Calculated properties

With optB88-vdW//rev-vdW-DF2, we obtain for the reaction H2O* → OH* + H* on Ir(111) precovered with 1.9 (Cp) per nm² (1.61 nm² cell) (remark: not checked against measurements; the layer rearranges into a lower form than its reference; the layer has a lower arrangement that the search missed) a ΔEr (each adsorbed species calculated separately) of -0.02 eV.
With HSE06-D3(BJ)//r²SCAN+rVV10, we obtain for the reaction O-H* + BH3 → O-BH2* + H2 (first ligand exchange) on hydroxylated monoclinic HfO2(-111), with 2.3 terminal OH and 2.3 bridging OH per nm² (1.31 nm² cell) (remark: not checked against measurements; other bonds change too) a ΔE_rxn (separated reactants → separated products) of -2.23 eV, an E(adsorbed products before desorption) − E(separated reactants) of -2.43 eV and a desorption energy of the gas-phase product of 0.20 eV.
With RPBE//r²SCAN+rVV10, we obtain for the etch step Cl(g) → Cl (on the site's own Ge), with none of the surface's bonds parted, though Ge-Ge is stretched to 3.0 Å (the first reaction of Cl• near the Ge-Si dimer bond of (*Ge)2(*SiCl)GeCl) on (100)-(2×1) Si0.5Ge0.5 with one Cl on each dimer atom (at a site where one Ge atom starts bonded to Cl at 2.16, Ge at 2.44, Ge at 2.45, Si at 2.47 Å, 1.22 nm² cell) (remark: not checked against measurements; a structure isn't fully relaxed; its electronic state is in doubt; one random arrangement of the alloy; without the halogen atom's spin-orbit coupling) a reaction energy ΔEr from the isolated reactants to the product of -0.86 eV.
Calculations on the reaction Si-O + CH3OH → Si-OCH3 + H-O of one molecule with one Si-O bond in amorphous Si2N2O (at one 1.61 Å bond picked as typical, with the attacked Si bonded to 3 O and 1 N, and the leaving O to 2 Si at an angle of 114° to the bond) with rev-vdW-DF2 on r²SCAN+rVV10 geometries (remark: the same calculation in r2SCAN+rVV10 missed its lab check on reaction energies; a learned potential made the glass; the attacked bond doesn't fully break) yield an energy of the product minus that of the free molecule plus the empty glass of 2.34 eV.
Calculations on the reaction Ga-O + HBr → Ga-Br + H-O of one molecule with one Ga-O bond in vitreous Ga2O3 (at one 2.01 Å bond picked as typical, with the attacked Ga bonded to 6 O, and the leaving O to 3 Ga at angles of 107° and 131° to the bond) with PBE0-D3(BJ) on r²SCAN+rVV10 geometries (remark: the same calculation in r2SCAN+rVV10 missed its lab check on reaction energies; a learned potential made the glass; other bonds change too; the search is unsure in glasses with a metal; the molecule falls apart with no barrier) yield an energy of the product minus that of the free molecule plus the empty glass of 1.00 eV.
With RPBE//rev-vdW-DF2, we obtain for HCN* → CH* + N* on the Al-terminated NiAl(100) surface (remark: not checked against measurements) a ΔEr (each adsorbed species calculated separately) of -0.83 eV.
Calculations on the reaction ZrBr4* + Al* → ZrBr3* + AlBr* on Al-terminated D023-ZrAl3(110) with RPBE//rev-vdW-DF2 (remark: this method puts whole depositions too far uphill) yield a ΔEr (each adsorbed species calculated separately) of 0.47 eV.
Calculations on the etch step (*N)GeF3 + HF(g) → *NH + GeF4(g) (HF breaking the last Ge-N back bond; once the site has reacted with 2 HF; Ge in place of the reacting Si atom; the site also has a dative bond to *NH; the site also has a dative bond to *NH2) on β-Si3N4(0001) with 6.0 NH2 and 6.0 NH per nm² (1.50 nm² cell) with RPBE//r²SCAN+rVV10 (remark: not checked against measurements; other bonds change too; the by-product is still bonded; the reference surface relaxed to a lower form) yield a ΔE_rxn from isolated reactants to adsorbed products (before desorption) of -0.75 eV and a desorption energy of the gas-phase product of 0.46 eV.
With rev-vdW-DF2//r²SCAN+rVV10, we obtain for the ligand transfer F* + AlCl(CH3)2 → Cl* + AlF(CH3)2, which hands Cl to a top In atom (originally bonded to 6 F; already with 1 Cl in place of as many F) on InF3(01-12) (1.17 nm² cell) (remark: not checked against measurements; other bonds change too) a ΔE_rxn (separated reactants → separated products) of -0.28 eV, an energy of reaction from the isolated reactants to the adsorbed products, without desorption of -2.26 eV and a product desorption energy of 1.99 eV.
Calculations on SiHF3* ⟶ SiF3* + H* on the Si-terminated ZrSi2(021) surface (c < a < b) with RPBE//rev-vdW-DF2 (remark: not checked against measurements) yield a ΔEr (each adsorbed species calculated separately) of -0.79 eV.
Calculations on the reaction OH* + AcOH → OAc* + H2O (surface group's replacement) on hydroxylated cubic bixbyite In2O3(111) with 3.4 bridging OH groups per nm² (1.78 nm² cell) with rev-vdW-DF2//r²SCAN+rVV10 (remark: not checked against measurements) yield a reaction energy at the most stable site found, from separated reactants to separated products of -0.75 eV.
Calculations on the elementary step CH2NH* → CH2* + NH* over Al/Cu-terminated η2-CuAl(001) with lattice axes ordered b < c < a with optB88-vdW//rev-vdW-DF2 (remark: not checked against measurements) yield a ΔEr (each adsorbed species calculated separately) of -0.02 eV.
With optB88-vdW//rev-vdW-DF2, we obtain for the reaction Ru(CH2CHCHCH2)(PhEt)* → Ru(PhEt)* + CH2CHCHCH2* on Ru(0001) (PhEt: ethylbenzene) (remark: this method puts whole depositions too far uphill; a bond is so stretched that an adsorbate may be little more than its pieces) a ΔEr (each adsorbed species calculated separately) of -0.70 eV.
With rev-vdW-DF2, we obtain for CH3NC(CH3)O* + O* → CH3C(O)NCH2* + OH* on Co(0001) (remark: not checked against measurements) a ΔEr (each adsorbed species calculated separately) of 0.32 eV.
With rev-vdW-DF2, we obtain for the conversion of adsorbed TiF4 and adsorbed SiI3 into adsorbed TiF3 and adsorbed SiFI3 on Si/Ti-terminated Ti5Si3(0001) (remark: this method puts whole depositions too far uphill; the program warned about an electronic state) a ΔEr (each adsorbed species calculated separately) of 1.78 eV.
Calculations on the reaction Ta(NH2)(Cp)* → TaCp(NH)* + H* on N-terminated ε-TaN(10-11) with r²SCAN+rVV10//rev-vdW-DF2 (remark: this method puts whole depositions too far uphill) yield a ΔEr (each adsorbed species calculated separately) of -1.10 eV.